Calculated properties

We ran vdW-DF-cx on P substituting for Sn in SnGe5Si2 [P3m1] (1 in 4) and found that its DOS within ~0.4 eV of E_F is 0.127 states/eV per atom.